First-principles data

Within PBE+D3(BJ), ZrTiS₄ [P-3m1] (under biaxial strain of +1.2% in the (0001) plane) is found to have a volume of 20.3 Å³ per atom. SiGe2N4 [P21/m] (at 12 GPa) was studied in GGA-PBEsol, where its length of lattice vector a equals 7.720 Å, its length of lattice vector b equals 2.975 Å, its lattice constant c equals 7.755 Å, its ρ equals 4.903 g/cm3, its mean distance to the closest neighbouring atom equals 1.750 Å and its shortest N–neighbor distance in the first coordination shell equals 1.705 Å. Within MACE-MPA-0 (machine-learned potential), MgCu₂SiO₄ [P-3m1] is found to have a c44 of 38.01 GPa. Within r²SCAN, Mn₃AgRb₂F₁₂ [R-3m] is found to have a net spin moment of 0.67 Bohr magnetons per atom. Al₂SeS [P-6m2] (+2.4% biaxial strain parallel to (0001), zero out-of-plane strain) was studied in HSE06@PBE, where its calculated band gap equals 1.88 eV. Mo₂W₂STe₇ [Pm] (uniaxial strain ε = +2% along [100]) was studied in LDA, where its orientationally averaged effective hole mass (harmonic average) equals 2.072 m0. SnHfS₄ [Cmmm] was studied in PET-MAD-S 1.6 (machine-learned potential), where its volume equals 22.8 Å³ per atom. TiSiO₄ (titanium orthosilicate) [Pnc2] (under biaxial strain of -1% in the (001) plane) was studied in SevenNet-l3i5 (machine-learned potential), where its volume equals 9.0 Å³ per atom.